First-principles data

With LAK on r²SCAN geometries, we obtain for an O atom (bonded to 1 In, 1 Ga and 1 Zn; to 1 In, 1 Ga and 2 Zn without the defect; 2.24 Å from the defect) at interstitial H (charge +1; as a hydroxyl; nearest metals Zn at 2.4 Å, In at 2.6 Å, In at 2.7 Å, Ga at 2.9 Å and In at 3.4 Å) in amorphous InGaZnO4 of low density (5.53 g/cm³) (remark: such values missed their lab check; a learned potential made the glass; includes a lasting rearrangement of the glass) a ¹⁷O quadrupole coupling constant (C_Q) of -4.21 MHz.